compound; symmetry; system; functional; remark; a_iso(⁹¹Zr) [MHz]
monoclinic zirconia; -; vanadium at the zirconium position, charge 0, spin 1/2, about C1 symmetry, nucleus: Zr with 7 O at 2.04 to 2.29 Å, 3.15 Å from the atom with the most spin; PBEsol on HSE06 geometries; "hardly checked against measurements for such a metal; the isotropic part is numerically unsure by about 3 MHz; the isotropic part lacks core polarization"; -17.5
ordered Hf0.5Zr0.5O2; Pc, No. 7; nitrogen at the oxygen position neighboring silicon at the hafnium position, polar orthorhombic phase, Hf and Zr in alternate (001) planes, charge 0, spin 1/2, on the O site with 2 Hf and 1 Zr at a mean 2.11 Å, about C1 symmetry, nucleus: Zr with 6 O at 2.11 to 2.31 Å and 1 N at 2.32 Å, 2.32 Å from the atom with the most spin; PBEsol on HSE06 geometries; "this charge is never the stable one; the isotropic part is numerically unsure by about 3 MHz; the isotropic part lacks core polarization"; 12.2